{"formula": "rhombohedral CsPb(HF2)3", "sg": "R-3", "xc": "r²SCAN shifted to the HSE06 gap with spin–orbit coupling", "direct optical absorption onset E_onset at 1 μm⁻¹ [eV]": 5.87, "calculated excess of the optical onset over the energy gap [eV]": 0.03, "direct optical absorption onset E_onset at 10 μm⁻¹ [eV]": 5.96, "coefficient of direct absorption for 589 nm light [per μm]": 0.00, "ideal solar conversion efficiency of a 0.5 micron thick PV cell without phonon-assisted absorption [%]": 0.0}
{"formula": "rhombohedral Cs2TiW3O12", "sg": "R-3m", "xc": "r²SCAN shifted to the HSE06 gap", "direct optical absorption onset E_onset at 1 μm⁻¹ [eV]": 4.08, "calculated excess of the optical onset over the energy gap [eV]": 0.23, "direct optical absorption onset E_onset at 10 μm⁻¹ [eV]": 4.60, "coefficient of direct absorption for 589 nm light [per μm]": 0.00, "ideal solar conversion efficiency of a 0.5 micron thick PV cell without phonon-assisted absorption [%]": 0.0}
{"formula": "C6H8FeN8O2S2", "sg": "C2/c", "xc": "r²SCAN+rVV10 shifted to the HSE06 gap", "direct optical absorption onset E_onset at 1 μm⁻¹ [eV]": 3.88, "calculated excess of the optical onset over the energy gap [eV]": 0.74, "direct optical absorption onset E_onset at 10 μm⁻¹ [eV]": 5.31, "coefficient of direct absorption for 589 nm light [per μm]": 0.00, "ideal solar conversion efficiency of a 0.5 micron thick PV cell without phonon-assisted absorption [%]": 0.6}
{"formula": "monoclinic BiCdO2I", "sg": "P21/m", "xc": "r²SCAN shifted to the HSE06 gap with spin–orbit coupling", "direct optical absorption onset E_onset at 1 μm⁻¹ [eV]": 3.06, "calculated excess of the optical onset over the energy gap [eV]": 0.19, "direct optical absorption onset E_onset at 10 μm⁻¹ [eV]": 3.46, "coefficient of direct absorption for 589 nm light [per μm]": 0.00, "ideal solar conversion efficiency of a 0.5 micron thick PV cell without phonon-assisted absorption [%]": 3.5}